Calculated properties

A neutral Ga-on-Hf antisite (site 2 of 2) in Hf4CuGaC2 (P-6m2) (32-atom cell) was studied in DFT (r2SCAN), where its electronic density of states near the Fermi level (within about 0.4 eV) equals 0.417 states/eV per atom.

Au at the Rh position in intermetallic CeRhIn₅ (P4/mmm, No. 123) (on 1 of 4 sublattice sites) was studied in vdW-DF2, where its electronic density of states near the Fermi level (within about 0.4 eV) equals 1.002 states/eV per atom, its spin polarization near the Fermi level equals 39.12 %, its net spin magnetic moment per cell equals 3.616 μ_B and its largest atomic spin magnetic moment equals 0.758 μ_B.